First-principles data

Al3Ga4N4P3 (Imm2), [010] axis strained uniaxially by +4.5% by r²SCAN+rVV10 → longest P–X distance (X = first-shell neighbor) 2.307 angstrom, average lateral strain -1.288 %